[HSE06@PBE] SnO (tin(II) oxide), two-dimensional structure, +3% uniaxial strain along the shortest lattice vector: calculated E_gap = 3.9 eV
[PBEsol] AgAlTe2 (silver aluminum ditelluride) (No. 6), uniaxially strained by -1.5% along [100]: unit-cell parameter a = 7.296 Å, cell parameter along the b axis = 7.818 Å, c-axis length = 7.548 Å, D_calc = 6.032 g/cm³, average nearest-neighbor distance = 2.705 Å, smallest first-neighbour distance of tellurium = 2.722 Å
[HSE06@PBE] ordered CdS0.5Se0.5 (No. 156), +0.75% (0001) biaxial strain: calculated E_gap = 1.6 eV
[PBEsol] KMnH3 (No. 221), ferromagnetic order: net magnetic moment μ = 0.8 Bohr magnetons per atom